First-principles data

ZnTe (F-43m), sheared along [1-10] on (111), cell otherwise free to relax / r2SCAN meta-GGA (remark: not checked against measurements; another distortion may set in much earlier) / γ_eng at τ_peak: 42 %